Computed values

| formula | space group | theory | result |
|---|---|---|---|
| Sr2Ir4InGa3 | P-4m2 | DFT (r2SCAN) | bare plasma frequency ω<sub>pl</sub> 3.72 eV; v<sub>F</sub>,rms 5.34 ×10⁵ m/s; ρ<sub>0λ</sub> product 19.8 ×10⁻¹⁶ Ω m²; lowest plasma frequency ω<sub>p</sub> 2.49 eV; highest plasma frequency ω<sub>p</sub> in any direction 4.20 eV; figure of merit ρλ along the optimal transport axis 15.5 ×10⁻¹⁶ Ω m² |
| RbAuBr<sub>2</sub>Cl | C2/m, #12 | r2SCAN+rVV10 | splitting of the top two valence bands 0.82 eV |
| RhPd<sub>6</sub>Pt | P4/mmm, #123 | DFT (r2SCAN) | E<sub>f</sub> 0.02 eV per atom |
| AgPaSe<sub>3</sub> | C2/m, #12 | r2SCAN + SOC | energy separation of the spin-split valence bands 0.00 meV; coefficient α of the SOC-induced valence-band spin splitting 0.00 eV Å; conduction-band spin splitting 0.00 meV; k-linear conduction-band spin-splitting coefficient 0.00 eV Å |